Calculated properties

1. the transition state of the gas-phase ligand exchange Ti(CH3)Cl3 + SiCl4 → TiCl4 + SiCl3CH3, singlet path: ωB97X-D3(BJ) modulus of the imaginary frequency ω‡ 184 1/cm, r(Ti–Si) for the extra bond linking the two reactants 2.92 Å, Mayer bond order of the additional Ti–Si bond between the two reactants 0.19, r(Ti–Cl) for the extra bond linking the two reactants 2.65 Å, Mayer bond order of the additional Ti–Cl bond between the two reactants 0.37, Hirshfeld group charge Q of the atoms originating from the first reactant -0.12 e
2. the transition state of the gas-phase ligand exchange Pt(acac)2 + BCl3 → Pt(acac)Cl + BCl2OC(CH3)(CHC(CH3)(O)), singlet path, step 1 of 2; acac: acetylacetonate: ωB97X-D3(BJ) modulus of the imaginary frequency ω‡ 154 1/cm, Hirshfeld group charge Q of the atoms originating from the first reactant 0.39 e
3. transition state of the gas-phase ligand exchange Ta((CH3)3CN)(N(CH3)2)3 + BCl3 → Ta((CH3)3CN)(N(CH3)2)2Cl + BCl2N(CH3)2, singlet path, step 2 of 2: ωB97X-D3(BJ) modulus of the imaginary frequency ω‡ 41 1/cm, Hirshfeld group charge Q of the atoms originating from the first reactant 0.19 e
4. transition state of the gas-phase ligand exchange Ir(CH2CHCHCH2)Cp + AlCl3 → Ir(CH2CHCHCH2)Cl + AlCpCl2, singlet path, step 1 of 2: ωB97X-D3(BJ) modulus of the imaginary frequency ω‡ 99 1/cm, Hirshfeld group charge Q of the atoms originating from the first reactant 0.33 e
5. TS2 for cleavage of the Mo–O bond of the MoO3 model cluster MoO2(OH)-OMoO2OH by H3PO4 in water, 3 further explicit waters, etchant at 1 mol/L, a path on which the metal first binds the new group; at this point: Mo-O breaks: B3LYP-D4/C-PCM modulus of the imaginary frequency ω_i 72 1/cm
6. the transition state of the gas-phase protolysis Rh(NH2)2F4 + NH3 → Rh(NH2)3F3 + HF, quartet path: ωB97X-D3(BJ) modulus of the imaginary frequency ω‡ 120 1/cm, Hirshfeld group charge Q of the atoms originating from the first reactant -0.30 e, excess of spin-up over spin-down electrons on the first reactant's atoms 2.07
7. the first transition state in the aqueous cleavage of the Hf-O bond of Hf(OH)3-OTi(OH)3 (a cluster model of doped or mixed HfO2) by HF2⁻, 3 further explicit waters, etchant at 1 mol/L, a path on which the metal first binds the new group; at this point: Hf-F forms: B3LYP-D4/C-PCM modulus of the imaginary frequency ω_i 117 1/cm, bond-forming Hf–F distance 2.861 Å
8. the fourth transition state in the aqueous cleavage of the Al-O bond of Al(OH)2(H2O)-OSi(OH)3 (a cluster model of a silicate of Al) by H2O2 (keeping its O-O bond), 3 further explicit waters, etchant at 1 mol/L, a path on which the metal first binds the new group; at this point: Al-O breaks: B3LYP-D4/C-PCM modulus of the imaginary frequency ω_i 68 1/cm
9. the transition state of the gas-phase silylation HfI4 + SiHCl3 → Hf(SiCl3)I3 + HI, singlet path: ωB97X-D3(BJ) modulus of the imaginary frequency ω‡ 245 1/cm, r(Hf–Cl) for the extra bond linking the two reactants 2.71 Å, Mayer bond order of the additional Hf–Cl bond between the two reactants 0.41, Hirshfeld group charge Q of the atoms originating from the first reactant 0.01 e
10. transition state of the gas-phase reaction Ru(cyclo[CHCHCHCHN])(EtCp) + Si(CH3)(OSiH3)3 → Ru(cyclo[CHCHCHCHN])(CH3) + Si(OSiH3)3(cyclo[C(CH2CH3)CHCHCHCH]), singlet path, step 1 of 2; second reactant: a molecular model of a methyl; surface modeled: a low-k organosilicate: ωB97X-D3(BJ) modulus of the imaginary frequency ω‡ 120 1/cm, r(Ru–H) for the extra bond linking the two reactants 2.09 Å, Mayer bond order of the additional Ru–H bond between the two reactants 0.14, r(Ru–Si) for the extra bond linking the two reactants 2.53 Å, Mayer bond order of the additional Ru–Si bond between the two reactants 0.52, Hirshfeld group charge Q of the atoms originating from the first reactant 0.25 e
11. transition state of the gas-phase ligand exchange Ni(CH2CHCH2)Cp + SiH2I2 → NiCpI + SiH2ICH2CHCH2, singlet path, step 1 of 2: ωB97X-D3(BJ) modulus of the imaginary frequency ω‡ 115 1/cm, r(Ni–Si) for the extra bond linking the two reactants 2.70 Å, Mayer bond order of the additional Ni–Si bond between the two reactants 0.24, Hirshfeld group charge Q of the atoms originating from the first reactant -0.11 e
12. TS(Rh(CH2CHCH2)(CO)2 + SiH4 → RhH(CH2CHCH2)(SiH3)(CO)2, gas-phase oxidative addition), singlet path: ωB97X-D3(BJ) modulus of the imaginary frequency ω‡ 78 1/cm, Hirshfeld group charge Q of the atoms originating from the first reactant 0.11 e